Relaxed structures from a DFT study of Cu on In's site at the P core of the 90° Shockley partial in InP (F-43m)

They can include metastable forms and reference structures, such as a clean host or a free molecule. Learned potentials proposed many of the starting structures, and made any amorphous part.

The defect in the dipole's cell (CuIn287P288, charge -2), relaxed in r2SCAN:
576
Lattice="20.4103 -20.5032 0.021 22.9027 20.5032 -0.0398 0 0 16.707" pbc="T T T"
P 11.416 -10.673 0.023
P 21.14 -7.263 0.002
P 28.311 -7.259 0
In 8.951 -6.369 0.016
In 23.552 -6.396 0.001
In 30.709 -6.399 0.026
P 37.682 -3.927 0.005
P 8.85 -3.812 0.014
P 23.701 -3.837 -0.005
P 30.796 -3.849 0.019
In 3.959 -2.979 0.006
In 18.936 -2.986 -0.004
In 26.113 -2.952 -0.003
In 1.097 0.426 0.004
In 8.183 0.406 0.034
P 36.856 2.935 0.019
P 22.077 2.989 -0.013
In 39.26 3.842 -0.022
In 17.38 3.901 -0.006
In 24.501 3.859 -0.011
P 31.886 6.334 0.044
P 17.442 6.444 0.003
P 24.604 6.419 -0.007
In 34.298 7.237 0.006
In 19.835 7.282 -0.006
In 27.031 7.26 0.001
P 12.646 9.793 -0.015
P 19.841 9.833 0.003
P 27.055 9.825 -0.007
In 15.038 10.638 0.032
In 22.237 10.694 -0.01
In 29.477 10.678 0.008
P 29.44 13.245 -0.015
P 22.179 13.251 -0.015
In 17.381 14.034 -0.002
In 24.584 14.104 -0.021
In 19.623 17.497 -0.029
P 3.526 -0.441 0.066
P 14.998 13.181 0.091
In 14.55 0.594 0.195
In 31.915 3.73 0.202
In 33.181 -2.957 0.31
P 33.8 -0.515 1.082
In 12.058 0.595 1.46
P 35.964 -0.626 1.739
P 12.755 -3.719 1.927
In 12.673 -6.299 2.03
P 30.281 -0.465 2.022
In 25.409 0.437 1.993
In 40.828 0.443 2.045
P 11.426 3.039 2.011
In 6.752 3.897 2.03
In 13.788 3.943 2.045
In 9.064 7.286 2.028
In 23.215 17.512 2.05
P 22.831 20.058 2.047
P 17.615 -17.509 2.091
In 20.021 -16.651 2.095
P 19.909 -14.095 2.093
P 27.081 -14.059 2.065
In 15.006 -13.285 2.099
In 22.314 -13.24 2.09
P 15.033 -10.696 2.093
P 22.288 -10.682 2.087
P 29.448 -10.678 2.075
In 31.858 -9.887 2.087
In 10.215 -9.769 2.117
In 17.457 -9.83 2.095
In 24.688 -9.813 2.087
P 31.842 -7.356 2.092
P 17.518 -7.26 2.099
P 24.732 -7.26 2.084
P 10.232 -7.178 2.103
In 19.946 -6.405 2.092
In 27.135 -6.4 2.083
P 5.219 -3.816 2.107
P 20.104 -3.844 2.096
P 27.256 -3.85 2.071
In 36.483 -3.124 2.102
In 22.533 -2.966 2.079
In 7.643 -2.915 2.141
In 15.284 -2.928 2.058
In 29.643 -2.934 2.087
P 15.911 -0.441 2.116
P 22.956 -0.427 2.057
In 4.777 0.43 2.131
In 18.287 0.424 2.107
P 4.389 2.978 2.07
P 18.51 2.983 2.081
P 25.718 2.99 2.06
In 35.407 3.662 2.09
In 28.187 3.813 2.069
In 20.906 3.852 2.082
P 35.499 6.29 2.07
P 21.008 6.41 2.084
P 28.25 6.39 2.08
P 13.84 6.476 2.08
In 30.694 7.223 2.135
In 16.245 7.268 2.092
In 23.412 7.277 2.083
P 16.242 9.811 2.115
P 23.437 9.839 2.082
P 30.707 9.815 2.096
In 18.633 10.666 2.093
In 25.85 10.695 2.081
P 18.58 13.215 2.094
P 25.81 13.259 2.072
In 20.963 14.089 2.076
In 28.227 14.125 2.077
P 20.83 16.644 2.059
In 34.215 -6.503 2.221
P 33.018 2.633 2.241
P 7.233 -0.376 2.252
P 34.14 -3.982 2.409
Cu 32.347 0.349 2.663
P 12.321 -0.418 3.854
In 28.914 0.41 3.96
In 37.028 0.414 3.955
P 30.652 -4.043 4.143
In 26.112 -2.973 4.149
In 11.645 -2.884 4.087
P 26.492 -0.436 4.117
P 39.541 -0.433 4.059
P 14.925 2.973 4.119
P 36.825 2.965 4.132
P 7.874 3.106 4.141
In 39.254 3.825 4.126
In 10.265 3.94 4.11
P 10.256 6.481 4.118
P 24.432 16.649 4.143
In 19.62 17.535 4.132
P 21.223 -17.518 4.181
In 23.622 -16.66 4.183
P 16.269 -14.111 4.179
P 23.505 -14.105 4.178
In 18.685 -13.253 4.178
In 25.9 -13.246 4.171
P 11.42 -10.689 4.194
P 18.676 -10.69 4.177
P 25.857 -10.695 4.173
In 28.254 -9.858 4.167
In 13.829 -9.775 4.17
In 21.089 -9.831 4.175
P 21.145 -7.272 4.173
P 28.258 -7.321 4.171
P 13.861 -7.186 4.151
In 30.667 -6.552 4.182
In 16.312 -6.367 4.182
In 23.553 -6.397 4.168
In 9.03 -6.239 4.194
P 37.691 -3.901 4.199
P 16.435 -3.802 4.189
P 23.701 -3.844 4.164
P 9.065 -3.63 4.199
In 3.933 -2.99 4.185
In 18.905 -2.965 4.177
P 3.532 -0.447 4.175
P 19.37 -0.434 4.235
In 1.123 0.432 4.152
In 14.719 0.4 4.193
In 21.806 0.434 4.176
P 29.367 2.944 4.175
P 22.094 2.988 4.164
In 17.315 3.832 4.162
In 24.519 3.85 4.151
P 31.886 6.301 4.231
P 17.409 6.391 4.179
P 24.621 6.417 4.164
In 19.806 7.25 4.172
In 34.297 7.216 4.153
In 12.653 7.294 4.167
In 27.047 7.273 4.163
P 12.639 9.831 4.173
P 19.827 9.806 4.176
P 27.082 9.848 4.165
In 15.046 10.628 4.21
In 22.222 10.677 4.17
In 29.507 10.726 4.174
P 22.17 13.235 4.163
P 29.509 13.312 4.159
In 17.383 14.053 4.186
In 24.572 14.093 4.158
In 31.898 3.675 4.25
P 15.016 13.163 4.26
In 8.356 0.587 4.381
In 32.911 -2.996 4.463
P 32.251 -0.513 4.93
In 10.843 0.588 5.649
P 30.217 -0.615 5.914
P 36.127 -0.497 6.139
In 40.797 0.43 6.143
In 29.611 -3.094 6.218
In 25.397 0.452 6.228
P 11.431 3.037 6.174
In 20.897 3.839 6.247
In 28.152 3.843 6.228
In 13.822 3.859 6.221
P 13.834 6.415 6.237
P 35.55 6.389 6.249
In 9.066 7.282 6.219
In 23.41 7.264 6.25
P 25.801 13.241 6.244
In 20.963 14.098 6.248
In 28.216 14.102 6.241
P 20.824 16.655 6.224
In 23.211 17.524 6.227
P 22.838 20.074 6.195
P 17.589 -17.517 6.258
In 20.004 -16.664 6.266
P 19.899 -14.104 6.269
P 27.081 -14.064 6.273
In 22.306 -13.25 6.267
In 15.058 -13.233 6.266
P 15.051 -10.661 6.255
P 22.279 -10.691 6.266
P 29.45 -10.676 6.258
In 31.853 -9.862 6.285
In 10.217 -9.775 6.278
In 17.476 -9.818 6.263
In 24.678 -9.823 6.257
P 17.533 -7.256 6.255
P 24.715 -7.271 6.261
P 31.842 -7.327 6.294
P 10.231 -7.183 6.278
In 19.958 -6.403 6.259
In 27.119 -6.433 6.259
In 12.671 -6.303 6.263
P 27.211 -3.884 6.253
P 5.198 -3.846 6.263
P 20.115 -3.848 6.253
P 12.743 -3.716 6.269
In 22.543 -2.973 6.253
In 36.487 -3.04 6.269
In 7.61 -2.922 6.264
In 15.251 -2.913 6.3
P 6.987 -0.433 6.315
P 22.976 -0.437 6.257
In 4.617 0.424 6.298
In 18.128 0.431 6.307
P 4.379 2.983 6.258
P 18.488 2.978 6.254
P 25.702 3.002 6.251
In 35.62 3.816 6.269
In 6.753 3.889 6.257
P 21.003 6.401 6.257
P 28.24 6.41 6.261
In 30.681 7.239 6.284
In 16.229 7.25 6.269
P 16.238 9.798 6.295
P 23.434 9.826 6.255
P 30.704 9.825 6.266
In 18.631 10.652 6.264
In 25.847 10.679 6.251
P 18.586 13.201 6.264
In 34.227 -6.492 6.358
P 15.664 -0.376 6.416
P 33.213 2.913 6.418
P 34.163 -3.956 6.457
In 33.786 0.395 6.743
P 10.574 -0.436 8.027
In 29.18 0.42 8.145
In 37.342 0.406 8.171
In 25.892 -13.199 8.346
P 25.873 -10.65 8.348
In 28.278 -9.811 8.344
P 13.895 -7.232 8.327
In 16.336 -6.397 8.349
P 37.681 -3.927 8.348
P 16.49 -3.842 8.344
P 23.707 -3.834 8.346
In 18.938 -2.985 8.348
In 26.121 -2.952 8.333
In 11.269 -2.905 8.259
P 19.375 -0.451 8.342
P 39.736 -0.452 8.284
P 26.667 -0.428 8.256
In 21.785 0.438 8.324
P 36.873 2.939 8.349
P 7.932 2.982 8.322
P 22.079 2.989 8.341
P 29.401 2.971 8.306
P 15.003 3.108 8.334
In 39.28 3.848 8.325
In 10.292 3.896 8.274
In 17.38 3.902 8.347
In 24.502 3.859 8.335
P 10.254 6.443 8.3
P 24.605 6.418 8.346
In 34.307 7.239 8.341
In 12.655 7.255 8.324
In 19.835 7.283 8.348
In 27.031 7.259 8.349
P 12.645 9.795 8.337
P 27.055 9.824 8.347
In 22.236 10.694 8.343
P 29.441 13.242 8.337
P 22.178 13.252 8.338
In 17.382 14.032 8.348
In 24.583 14.104 8.332
P 24.449 16.662 8.315
In 19.624 17.496 8.321
P 21.211 -17.521 8.357
In 23.608 -16.658 8.361
P 16.276 -14.092 8.361
P 23.508 -14.098 8.356
In 18.694 -13.24 8.36
P 11.417 -10.673 8.375
P 18.675 -10.677 8.357
In 13.841 -9.805 8.351
In 21.09 -9.822 8.354
P 21.142 -7.261 8.354
P 28.305 -7.26 8.352
In 8.951 -6.37 8.369
In 23.554 -6.394 8.35
In 30.706 -6.415 8.372
P 30.782 -3.856 8.358
P 8.85 -3.813 8.368
In 3.958 -2.979 8.36
P 3.525 -0.441 8.42
In 1.096 0.426 8.356
In 8.183 0.406 8.387
In 31.883 3.763 8.447
P 17.442 6.446 8.357
P 31.885 6.351 8.388
P 19.84 9.834 8.356
In 15.037 10.641 8.381
In 29.478 10.674 8.356
P 14.995 13.187 8.433
In 14.55 0.594 8.549
In 33.189 -3.075 8.635
P 33.929 -0.608 9.241
In 12.058 0.596 9.813
P 35.997 -0.628 10.101
P 12.755 -3.719 10.28
In 25.412 0.443 10.336
P 17.618 -17.507 10.446
In 20.026 -16.65 10.449
P 19.909 -14.094 10.446
P 27.081 -14.059 10.419
In 22.315 -13.241 10.444
P 15.035 -10.689 10.447
P 22.286 -10.683 10.441
P 29.448 -10.677 10.429
In 31.858 -9.889 10.44
In 17.461 -9.826 10.448
In 24.686 -9.817 10.441
P 31.842 -7.355 10.445
P 24.725 -7.263 10.438
In 19.948 -6.404 10.444
In 27.127 -6.412 10.437
In 12.673 -6.3 10.383
P 27.235 -3.857 10.426
P 20.107 -3.843 10.448
In 22.536 -2.966 10.43
In 29.637 -3.027 10.447
In 15.284 -2.928 10.41
P 30.055 -0.488 10.355
P 22.961 -0.426 10.409
In 40.831 0.445 10.398
P 4.388 2.978 10.423
P 11.425 3.039 10.364
P 18.511 2.983 10.434
P 25.719 2.993 10.414
In 35.533 3.708 10.438
In 28.183 3.813 10.422
In 6.752 3.897 10.384
In 13.787 3.944 10.398
In 20.907 3.852 10.434
P 35.504 6.313 10.424
P 21.008 6.41 10.438
P 28.248 6.387 10.434
P 13.84 6.478 10.433
In 9.064 7.286 10.381
In 16.245 7.27 10.445
In 23.412 7.277 10.436
P 23.437 9.838 10.435
P 30.707 9.815 10.449
In 18.632 10.666 10.446
In 25.85 10.694 10.435
P 18.578 13.216 10.447
P 25.81 13.258 10.425
In 20.963 14.089 10.429
In 28.227 14.123 10.429
P 20.828 16.644 10.412
In 23.215 17.511 10.403
P 22.832 20.058 10.402
In 15.023 -13.273 10.452
In 10.216 -9.77 10.469
P 17.52 -7.258 10.452
P 10.232 -7.179 10.456
P 5.219 -3.818 10.459
In 36.504 -3.139 10.457
In 7.643 -2.915 10.494
P 15.912 -0.441 10.469
In 4.777 0.43 10.484
In 18.288 0.425 10.458
In 30.685 7.226 10.484
P 16.24 9.815 10.466
In 34.224 -6.527 10.576
P 7.233 -0.376 10.605
P 33.029 2.88 10.607
P 34.156 -3.996 10.766
In 32.367 0.399 11.018
P 12.321 -0.418 12.206
In 11.646 -2.884 12.44
P 39.548 -0.437 12.416
In 28.849 0.423 12.403
In 37.05 0.417 12.366
P 21.223 -17.518 12.537
In 23.622 -16.66 12.537
P 16.27 -14.109 12.536
P 23.505 -14.105 12.532
In 18.689 -13.251 12.533
In 25.9 -13.248 12.525
P 11.42 -10.685 12.55
P 18.676 -10.689 12.531
P 25.855 -10.696 12.527
In 28.253 -9.863 12.522
In 13.831 -9.773 12.527
In 21.089 -9.831 12.529
P 21.143 -7.272 12.527
P 28.252 -7.324 12.528
P 13.862 -7.185 12.505
In 30.666 -6.576 12.543
In 16.313 -6.367 12.536
In 23.55 -6.399 12.525
In 9.03 -6.24 12.547
P 30.644 -4.058 12.524
P 16.436 -3.802 12.542
P 23.695 -3.844 12.519
In 3.933 -2.991 12.537
In 18.906 -2.965 12.53
In 26.106 -2.982 12.517
P 3.533 -0.447 12.528
P 26.455 -0.436 12.483
In 1.125 0.432 12.507
In 14.719 0.4 12.545
In 21.807 0.435 12.528
P 29.364 2.947 12.54
P 14.924 2.973 12.471
P 22.095 2.988 12.517
P 36.839 2.966 12.511
P 7.874 3.105 12.494
In 17.314 3.832 12.514
In 39.273 3.83 12.488
In 10.265 3.94 12.463
In 24.519 3.851 12.509
P 17.408 6.392 12.531
P 24.621 6.417 12.517
P 10.255 6.482 12.471
In 19.805 7.25 12.525
In 34.308 7.224 12.524
In 12.653 7.293 12.521
In 27.046 7.271 12.522
P 12.639 9.831 12.527
P 19.826 9.806 12.529
P 27.082 9.845 12.518
In 22.222 10.677 12.523
In 29.506 10.725 12.529
P 22.17 13.235 12.517
P 29.509 13.311 12.512
In 17.385 14.049 12.543
In 24.572 14.093 12.511
P 24.432 16.649 12.496
In 19.625 17.529 12.49
P 37.693 -3.902 12.563
P 9.065 -3.631 12.552
P 19.371 -0.434 12.586
P 31.879 6.341 12.599
In 15.047 10.624 12.566
P 15.018 13.16 12.623
In 8.357 0.587 12.734
In 31.866 3.753 12.711
In 32.932 -3.108 12.859
P 32.267 -0.623 13.506
In 10.844 0.588 14.003
P 30.185 -0.619 14.32
P 36.087 -0.505 14.508
In 40.801 0.431 14.506
P 11.431 3.037 14.527
P 22.84 20.073 14.549
P 17.59 -17.518 14.622
In 20.006 -16.664 14.623
P 19.898 -14.105 14.625
P 27.081 -14.065 14.627
In 22.306 -13.251 14.622
In 15.057 -13.235 14.626
P 15.05 -10.662 14.611
P 22.278 -10.692 14.621
P 29.45 -10.678 14.613
In 31.853 -9.866 14.642
In 10.217 -9.773 14.638
In 17.475 -9.819 14.618
In 24.677 -9.825 14.613
P 17.531 -7.257 14.61
P 24.712 -7.273 14.616
P 10.231 -7.182 14.632
In 19.956 -6.404 14.615
In 27.116 -6.438 14.62
In 12.671 -6.302 14.617
P 27.2 -3.889 14.617
P 5.199 -3.846 14.616
P 20.111 -3.849 14.607
P 12.743 -3.716 14.622
In 29.6 -3.113 14.61
In 22.538 -2.975 14.611
In 36.488 -3.042 14.637
In 7.61 -2.922 14.617
P 22.966 -0.438 14.615
In 25.383 0.455 14.612
P 4.379 2.983 14.612
P 18.487 2.978 14.607
P 25.7 3.003 14.608
In 20.897 3.838 14.601
In 28.153 3.837 14.619
In 6.753 3.888 14.61
In 13.822 3.859 14.574
P 13.834 6.415 14.591
P 21.002 6.4 14.61
P 28.239 6.406 14.618
P 35.548 6.389 14.615
In 16.23 7.249 14.623
In 9.066 7.281 14.573
In 23.409 7.264 14.605
P 23.434 9.826 14.608
P 30.702 9.831 14.624
In 18.631 10.651 14.619
In 25.847 10.679 14.605
P 18.587 13.201 14.621
P 25.801 13.241 14.596
In 20.964 14.096 14.602
In 28.216 14.102 14.594
P 20.826 16.654 14.582
In 23.213 17.523 14.582
P 31.842 -7.331 14.656
In 34.229 -6.503 14.728
In 15.251 -2.913 14.653
P 6.988 -0.433 14.668
In 4.618 0.424 14.651
In 18.128 0.431 14.659
In 35.614 3.815 14.651
In 30.675 7.248 14.673
P 16.238 9.797 14.651
P 15.664 -0.376 14.769
P 33.205 2.914 14.809
P 34.173 -3.97 14.869
In 33.804 0.423 15.316
P 10.574 -0.435 16.381
In 37.329 0.4 16.538
In 11.27 -2.905 16.613
P 39.729 -0.453 16.636
P 26.664 -0.433 16.621
In 29.191 0.403 16.645
In 10.292 3.895 16.627
P 21.212 -17.521 16.712
In 23.608 -16.658 16.715
P 16.273 -14.097 16.718
P 23.509 -14.098 16.71
In 18.689 -13.243 16.715
In 25.892 -13.198 16.7
P 18.673 -10.679 16.712
P 25.875 -10.65 16.702
In 13.839 -9.806 16.708
In 21.088 -9.824 16.709
In 28.28 -9.809 16.699
P 13.895 -7.232 16.681
In 16.335 -6.398 16.703
P 16.488 -3.843 16.698
P 19.37 -0.452 16.697
In 21.779 0.439 16.682
P 7.932 2.982 16.676
P 29.412 2.963 16.673
P 15.003 3.107 16.687
P 10.254 6.442 16.654
In 12.655 7.253 16.678
P 24.45 16.661 16.669
